compound & symmetry & system & functional & remark & result \\
\hline
RuAl & Pm3̄m & scandium on the ruthenium site, chemical potentials bounded by the elemental phases or spontaneous vacancy formation, competing compounds not considered & RPBE on r2SCAN geometries & not checked against measurements & Sc impurity formation energy in the Ru-rich limit, referenced to bulk Sc 0.33 eV; Sc impurity formation energy in the Al-rich limit, referenced to bulk Sc -0.93 eV \\
β-Si₃N₄(0001) terminated with 6.0 NH₂/nm² and 6.0 NH/nm² & - & etch step (*N)2(*NH)Si(NH2) + HCl(g) → (*N)2(*NH)SiCl + NH3(g) (HCl replacing NH2), 1.50 nm² surface cell & r2SCAN+rVV10 & this method missed its lab check on barriers; a higher saddle may lie on the way; the saddle covers only a later part of the step & activation energy E_a, referenced to the adsorbed state 1.85 eV; ΔE_TS (relative to the separated reactants) 0.77 eV; max_(i<j) (E_j − E_i) along the reaction path, including desorption 1.85 eV \\
bare cubic TaN(100) & - & recoil ejection of Ta from the surface, Ta knocked outward at 0° to the surface normal, starting 0.35 Å below the highest atom, 5 Ta-N bonds to the substrate, 0.77 nm² supercell at 0 K & r2SCAN molecular dynamics & not checked against measurements; r2SCAN probably overstates the slab's magnetism; from the kinematics of one elastic head-on hit from behind, so not a sputtering threshold & He ion energy at which the maximum energy transfer equals the threshold recoil energy 109 eV; Ne ion energy at which the maximum energy transfer equals the threshold recoil energy 25.6 eV; Ar ion energy at which the maximum energy transfer equals the threshold recoil energy 15.6 eV; Kr ion energy at which the maximum energy transfer equals the threshold recoil energy 10.7 eV; Xe ion energy at which the maximum energy transfer equals the threshold recoil energy 9.47 eV; minimum electron kinetic energy needed to reach the recoil threshold 508 keV \\
Si(100)-(2×1), with one Cl on each dimer atom & - & etch step (*Si)2SnCl2 + Cl2(g) → (*Si)SnCl3 + *SiCl (Cl2 breaking the Sn-Si back bond; once the site has reacted with 1 Cl2; Sn in place of the reacting Si atom), 1.18 nm² cell & r2SCAN+rVV10 & not checked against measurements; includes the strain of a crowded layer; other bonds change too & relative energy of the product (separated reactants = 0) -2.68 eV \\
Si(001)-(2×1)-Br surface & - & neutral N atom on Si's site, 2.36 nm² surface cell & rev-vdW-DF2//r2SCAN+rVV10 & r2SCAN+rVV10 missed its lab check & segregation energy from the ninth atomic layer to the top atomic layer, with that site's Br released to the gas as ½ Br₂, negative if favourable -0.29 eV \\
CoAl & Pm3̄m & freestanding 2.11-nm-diameter nanowire oriented along the [100] direction, 88 atoms per unit cell, composition Al₄₄Co₄₄, T = 300 K, transport along the wire axis & r2SCAN on rescaled PBEsol geometries & not checked against measurements; another spin state competes & ballistic conductance 23.0 G₀; ballistic conductance per unit cross-sectional area 0.510 ×10¹⁵ S/m²; ballistic conductance per area normalized to the bulk value 1.22; conductivity relative to bulk at the same constant relaxation time 1.06; G↑/(G↑ + G↓) in the ballistic limit (↑ = majority spin) 55 % \\
ScF3(100) at its fivefold site & - & reaction Sc(tfac)* + F* + Htfac(g) → Sc(tfac)2* + HF(g) (tfac = trifluoroacetylacetonate) at a top Sc atom (originally bonded to 5 F), 1.62 nm² cell & ωB97M-V//r2SCAN+rVV10 & not checked against measurements; a state may be metastable; includes a rearrangement of the surface & reaction energy of ligand uptake 0.39 eV \\
4H-SiC(0001), with one H on each top Si atom & - & etch step (*C)3Si• + Br2(g) → (*C)3SiBr + Br(g) (the dangling bond taking Br from Br2), 0.98 nm² cell & HSE06-D3(BJ)//r2SCAN+rVV10 & on the hexagonally stacked one of this polytype's two terraces & calculated thin-slab bandgap (before the etch step, surface states included) 2.21 eV; highest occupied orbital energy of the initial slab on the absolute vacuum scale -5.63 eV; vacuum-referenced lowest unoccupied eigenvalue of the slab prior to the step -3.42 eV; calculated E_LUMO − E_HOMO of the reacted thin slab (surface states counted, any gas product removed) 3.42 eV; highest occupied energy level of the slab relative to vacuum after the reaction step and removal of any gaseous product -6.66 eV; lowest unoccupied energy level of the slab relative to vacuum after the reaction step and removal of any gaseous product -3.24 eV \\